Q: What does HSE06 on r2SCAN geometries give for an O atom (bonded to 2 In, 1 Ga and 1 Zn at 2.03 to 2.18 Å) in amorphous In-Ga-Zn oxide (In:Ga:Zn = 2:1:2) (defect-free, quenched sample 1) (remark: such values missed their lab check; a learned potential made the glass)?
A: The nuclear quadrupole coupling constant C_Q of ¹⁷O is -3.12 MHz.

Q: What does HSE06 on r2SCAN geometries give for an O atom (bonded to 1 In, 1 Ga and 1 Zn; 2.59 Å from the defect) at an O vacancy holding one H (charge +1; as H on metal; the missing O was bonded to 1 Ga and 2 Zn; nearest metals Ga at 1.9 Å, Zn at 2.1 Å, Zn at 2.2 Å, Zn at 3.0 Å and Ga at 3.0 Å) in low-density amorphous structure of InGaZnO4 at 5.24 grams per cubic centimetre (remark: such values missed their lab check; a learned potential made the glass; includes a lasting rearrangement of the glass)?
A: The nuclear quadrupole coupling constant C_Q of ¹⁷O is 4.87 MHz.

Task: estimate the HSE06 on r2SCAN geometries result for an O atom (bonded to 1 Ga and 2 Zn; to 1 Ga and 3 Zn without the defect; 2.85 Å from the defect) at an O vacancy (charge +2; the missing O was bonded to 1 Ga and 2 Zn; nearest metals Zn at 2.5 Å, Zn at 2.5 Å, Ga at 2.9 Å, Ga at 3.1 Å and Ga at 3.4 Å) in amorphous Ga-Zn oxide (Ga:Zn = 1:2) (remark: such values missed their lab check; a learned potential made the glass; includes a lasting rearrangement of the glass).
Answer: nuclear quadrupole coupling constant C_Q of ¹⁷O 6.14 MHz

Q: What does r2SCAN give for an O atom (bonded to 2 Ga and 1 Zn; 3.72 Å from the defect) at interstitial H (charge +1; as a hydroxyl; nearest metals Zn at 2.5 Å, Zn at 2.6 Å, Ga at 2.7 Å, In at 2.7 Å and In at 2.9 Å) in amorphous oxide with a metal composition of In:Ga:Zn = 2:2:1 (remark: such values missed their lab check; a learned potential made the glass)?
A: The nuclear quadrupole coupling constant C_Q of ¹⁷O is 3.61 MHz and the η_Q is 0.36.

Q: What does r2SCAN give for an O atom (bonded to 1 In and 2 Zn; 3.72 Å from the defect) at interstitial H (charge -1; as a hydroxyl; nearest metals Zn at 2.4 Å, Zn at 2.6 Å, In at 2.7 Å, In at 2.7 Å and Zn at 2.8 Å) in amorphous In-Ga-Zn oxide (In:Ga:Zn = 2:1:3) (remark: such values missed their lab check; a learned potential made the glass; it may ionize in a larger cell; metals trap two of the electrons, and in HSE06 such forms are almost never as stable as charge +1; includes a lasting rearrangement of the glass)?
A: The nuclear quadrupole coupling constant C_Q of ¹⁷O is 4.23 MHz and the η_Q is 0.33.

Q: What does r2SCAN give for an O atom (bonded to 3 In and 1 Zn; 2.69 Å from the defect) at interstitial H (charge +1; as a hydroxyl; nearest metals Zn at 2.4 Å, In at 2.5 Å, In at 2.8 Å, In at 3.0 Å and In at 3.1 Å) in amorphous In-Ga-Zn oxide (In:Ga:Zn = 5:1:3) (remark: such values missed their lab check; a learned potential made the glass)?
A: The nuclear quadrupole coupling constant C_Q of ¹⁷O is 1.99 MHz and the η_Q is 0.74.

Task: estimate the LAK on r2SCAN geometries result for an O atom (bonded to 4 Zn; 3.87 Å from the defect) at interstitial H (charge -1; as a hydroxyl; nearest metals Zn at 2.4 Å, Ga at 2.5 Å, Zn at 3.0 Å, In at 3.2 Å and Ga at 3.3 Å) in amorphous In-Ga-Zn oxide (In:Ga:Zn = 4:2:3) (remark: such values missed their lab check; a learned potential made the glass; it may ionize in a larger cell; metals trap two of the electrons, and in HSE06 such forms are almost never as stable as charge +1; includes a lasting rearrangement of the glass).
Answer: nuclear quadrupole coupling constant C_Q of ¹⁷O 1.50 MHz

Task: estimate the r2SCAN result for an O atom (bonded to 2 In, 1 Ga and 1 Zn; 3.22 Å from the defect) at interstitial H (charge -1; as H on metal; nearest metals In at 1.7 Å, In at 2.1 Å, In at 3.1 Å, Ga at 3.2 Å and Ga at 3.4 Å) in amorphous oxide with a metal composition of In:Ga:Zn = 4:1:1 (remark: such values missed their lab check; a learned potential made the glass; usually not the lowest form at this charge).
Answer: nuclear quadrupole coupling constant C_Q of ¹⁷O 3.49 MHz and η_Q 0.16

Task: estimate the HSE06 on r2SCAN geometries result for an O atom (bonded to 3 In and 1 Ga; 3.12 Å from the defect) at interstitial H (charge +1; as a hydroxyl; nearest metals In at 2.6 Å, In at 2.6 Å, In at 2.8 Å, In at 2.9 Å and In at 3.1 Å) in amorphous oxide with a metal composition of In:Ga:Zn = 3:1:1 (remark: such values missed their lab check; a learned potential made the glass).
Answer: nuclear quadrupole coupling constant C_Q of ¹⁷O -3.23 MHz

Q: What does LAK on r2SCAN geometries give for an O atom (bonded to 1 In and 2 Ga; 1.69 Å from the defect) at interstitial H (charge -1; as a hydroxyl; nearest metals Ga at 2.4 Å, Ga at 2.5 Å, Ga at 2.5 Å, Ga at 2.7 Å and In at 3.3 Å) in amorphous oxide with a metal composition of In:Ga:Zn = 1:3:2 (remark: such values missed their lab check; a learned potential made the glass; it may ionize in a larger cell; metals trap two of the electrons, and in HSE06 such forms are almost never as stable as charge +1; the sign means little, as η is near 1)?
A: The nuclear quadrupole coupling constant C_Q of ¹⁷O is -3.89 MHz.

Task: estimate the HSE06 on r2SCAN geometries result for an O atom (bonded to 1 In and 3 Zn at 1.94 to 2.37 Å) in amorphous oxide with a metal composition of In:Ga:Zn = 1:2:1 (defect-free quenched configuration #2) (remark: such values missed their lab check; a learned potential made the glass).
Answer: nuclear quadrupole coupling constant C_Q of ¹⁷O -3.07 MHz

Q: What does r2SCAN give for an O atom (bonded to 2 In and 1 Ga; 3.60 Å from the defect) at interstitial H (charge +1; as a hydroxyl; nearest metals Zn at 2.2 Å, In at 2.5 Å, In at 2.6 Å, In at 2.7 Å and In at 2.9 Å) in amorphous In-Ga-Zn oxide (In:Ga:Zn = 10:1:1) (remark: such values missed their lab check; a learned potential made the glass)?
A: The nuclear quadrupole coupling constant C_Q of ¹⁷O is 4.09 MHz and the η_Q is 0.17.

Task: estimate the r2SCAN result for an O atom (bonded to 1 In and 3 Zn at 1.94 to 2.32 Å) in amorphous indium zinc oxide with an atomic In:Zn ratio of 1:2 (defect-free quenched configuration #2) (remark: such values missed their lab check; a learned potential made the glass).
Answer: nuclear quadrupole coupling constant C_Q of ¹⁷O -1.21 MHz and η_Q 0.82

Q: What does LAK on r2SCAN geometries give for an O atom (bonded to 3 In; 3.95 Å from the defect) at an O vacancy (charge 0; the missing O was bonded to 3 In and 1 Zn; nearest metals In at 1.8 Å, In at 2.0 Å, Zn at 2.1 Å, In at 2.6 Å and Ga at 3.3 Å) in amorphous oxide with a metal composition of In:Ga:Zn = 2:1:1 (remark: such values missed their lab check; a learned potential made the glass)?
A: The nuclear quadrupole coupling constant C_Q of ¹⁷O is 4.16 MHz.

Q: What does HSE06 on r2SCAN geometries give for an O atom (bonded to 4 In; 3.08 Å from the defect) at an O vacancy holding one H (charge +1; as H on metal; the missing O was bonded to 2 In and 1 Ga; nearest metals In at 1.9 Å, In at 2.1 Å, Ga at 2.6 Å, Ga at 3.1 Å and Ga at 3.3 Å) in amorphous indium gallium oxide with an atomic In:Ga ratio of 2:1 (remark: such values missed their lab check; a learned potential made the glass)?
A: The nuclear quadrupole coupling constant C_Q of ¹⁷O is 1.82 MHz.

Q: What does r2SCAN give for an O atom (bonded to 3 In and 1 Zn; 3.23 Å from the defect) at interstitial H (charge +1; as a hydroxyl; nearest metals Zn at 2.3 Å, In at 2.6 Å, In at 2.6 Å, Zn at 2.6 Å and In at 2.9 Å) in amorphous indium zinc oxide with an atomic In:Zn ratio of 2:1 (remark: such values missed their lab check; a learned potential made the glass)?
A: The nuclear quadrupole coupling constant C_Q of ¹⁷O is -1.37 MHz and the η_Q is 0.56.

Q: What does LAK on r2SCAN geometries give for an O atom (bonded to 4 In at 2.13 to 2.53 Å) in amorphous indium gallium oxide with an atomic In:Ga ratio of 3:1 (defect-free quenched configuration #1) (remark: such values missed their lab check; a learned potential made the glass)?
A: The nuclear quadrupole coupling constant C_Q of ¹⁷O is 2.35 MHz.

Task: estimate the LAK on r2SCAN geometries result for an O atom (bonded to 4 In; 3.38 Å from the defect) at an O vacancy holding two H (charge +2; as one H on metal and a hydroxyl; the missing O was bonded to 4 In; nearest metals In at 2.0 Å, In at 2.3 Å, In at 2.4 Å, In at 3.0 Å and In at 3.7 Å) in In2O3 in the amorphous phase (remark: such values missed their lab check; a learned potential made the glass).
Answer: nuclear quadrupole coupling constant C_Q of ¹⁷O 2.08 MHz

Q: What does LAK on r2SCAN geometries give for an O atom (bonded to 1 In and 3 Zn; 3.61 Å from the defect) (the higher in coupling of 2 such) at an O vacancy holding two H (charge +2; as one H on metal and a hydroxyl; the missing O was bonded to 1 In and 3 Zn; nearest metals Zn at 2.0 Å, Zn at 2.3 Å, Zn at 2.4 Å, In at 2.4 Å and Zn at 3.2 Å) in amorphous indium zinc oxide with an atomic In:Zn ratio of 1:3 (remark: such values missed their lab check; a learned potential made the glass; the sign means little, as η is near 1)?
A: The nuclear quadrupole coupling constant C_Q of ¹⁷O is -1.14 MHz.

Task: estimate the LAK on r2SCAN geometries result for an O atom (bonded to 1 In, 1 Ga and 2 Zn; 3.12 Å from the defect) at interstitial H (charge +1; as a hydroxyl; nearest metals Zn at 2.6 Å, In at 2.6 Å, In at 2.8 Å, Zn at 2.8 Å and Ga at 3.0 Å) in amorphous oxide with a metal composition of In:Ga:Zn = 1:1:2 (remark: such values missed their lab check; a learned potential made the glass).
Answer: nuclear quadrupole coupling constant C_Q of ¹⁷O 2.02 MHz

Task: estimate the r2SCAN result for an O atom (bonded to 3 In and 1 Zn; 2.60 Å from the defect) at an O vacancy holding two H (charge +2; as one H on metal and a hydroxyl; the missing O was bonded to 4 In; nearest metals In at 1.9 Å, In at 2.2 Å, In at 2.3 Å, In at 2.3 Å and Zn at 3.5 Å) in amorphous indium zinc oxide with an atomic In:Zn ratio of 1:1 (remark: such values missed their lab check; a learned potential made the glass; the sign means little, as η is near 1).
Answer: nuclear quadrupole coupling constant C_Q of ¹⁷O 2.73 MHz and η_Q 0.97

Q: What does LAK on r2SCAN geometries give for an O atom (bonded to 3 Ga; 3.50 Å from the defect) at an O vacancy holding two H (charge +2; as one H on metal and a hydroxyl; the missing O was bonded to 1 In and 3 Ga; nearest metals Ga at 1.9 Å, Ga at 2.2 Å, Ga at 2.3 Å, In at 2.5 Å and Ga at 3.6 Å) in amorphous indium gallium oxide with an atomic In:Ga ratio of 1:5 (remark: such values missed their lab check; a learned potential made the glass)?
A: The nuclear quadrupole coupling constant C_Q of ¹⁷O is 3.83 MHz.

Q: What does HSE06 on r2SCAN geometries give for an O atom (bonded to 2 In, 1 Ga and 1 Zn; to 1 In, 1 Ga and 1 Zn without the defect; 3.71 Å from the defect) at an O vacancy (charge 0; the missing O was bonded to 2 In and 1 Zn; nearest metals In at 1.6 Å, In at 2.3 Å, Ga at 2.8 Å, Zn at 2.9 Å and Ga at 3.4 Å) in amorphous In-Ga-Zn oxide (In:Ga:Zn = 3:2:1) (remark: such values missed their lab check; a learned potential made the glass)?
A: The nuclear quadrupole coupling constant C_Q of ¹⁷O is 3.92 MHz.

Task: estimate the LAK on r2SCAN geometries result for an O atom (bonded to 2 In and 2 Zn; 3.92 Å from the defect) at interstitial H (charge +1; as a hydroxyl; nearest metals Zn at 2.2 Å, Zn at 2.5 Å, In at 2.6 Å, In at 2.7 Å and Ga at 2.9 Å) in amorphous oxide with a metal composition of In:Ga:Zn = 5:1:6 (remark: such values missed their lab check; a learned potential made the glass).
Answer: nuclear quadrupole coupling constant C_Q of ¹⁷O -2.00 MHz

Task: estimate the HSE06 on r2SCAN geometries result for an O atom (bonded to 2 In, 1 Ga and 1 Zn; 3.50 Å from the defect) at interstitial H (charge -1; as a hydroxyl; nearest metals Zn at 2.3 Å, Ga at 2.4 Å, Zn at 2.7 Å, In at 2.8 Å and Ga at 2.8 Å) in amorphous oxide with a metal composition of In:Ga:Zn = 3:1:2 (remark: such values missed their lab check; a learned potential made the glass; it may ionize in a larger cell; metals trap two of the electrons, and in HSE06 such forms are almost never as stable as charge +1; includes a lasting rearrangement of the glass).
Answer: nuclear quadrupole coupling constant C_Q of ¹⁷O -2.01 MHz

Q: What does LAK on r2SCAN geometries give for an O atom (bonded to 3 In; 3.07 Å from the defect) at an O vacancy holding one H (charge -1; as H on metal; the missing O was bonded to 1 In and 2 Ga; nearest metals In at 1.5 Å, Ga at 1.7 Å, Ga at 2.7 Å, Ga at 3.5 Å and In at 3.7 Å) in amorphous indium gallium oxide with an atomic In:Ga ratio of 1:1 (remark: such values missed their lab check; a learned potential made the glass; metals trap two of the electrons, and in HSE06 such forms are almost never as stable as charge +1)?
A: The nuclear quadrupole coupling constant C_Q of ¹⁷O is 4.70 MHz.

Task: estimate the HSE06 on r2SCAN geometries result for an O atom (bonded to 1 In and 3 Zn at 1.95 to 2.09 Å) in amorphous oxide with a metal composition of In:Ga:Zn = 1:1:4 (defect-free quenched configuration #3) (remark: such values missed their lab check; a learned potential made the glass).
Answer: nuclear quadrupole coupling constant C_Q of ¹⁷O 4.51 MHz